Simulation summary

According to PBE, CsThOs4P4 [P4/mmm] has a volume of 20.5 Å³ per atom.